First-principles data

PBE run on BiNa6Sb (space group P-6m2) finished: ΔHf = -0.42 eV per atom
r²SCAN+U run on Ba2CoO6Ta (space group I4/mmm) finished: atomic volume = 13.3 Å^3/atom
PBEsol+DMFT at 600 K, paramagnetic run on MgNiO2 (space group P4/mmm), double counting: following, kelvin: 600 finished: Eg (DMFT, paramagnetic) = 4.5 eV, maximum persistent local magnetic moment along one axis in the paramagnetic state (DMFT) = 1.9 Bohr magnetons, largest DMFT instantaneous local moment m_inst along the spin quantisation axis = 1.91 Bohr magnetons
HSEsol run on BaOTeZn (space group P3m1) finished: net magnetic moment μ = 0.00 μ_B/atom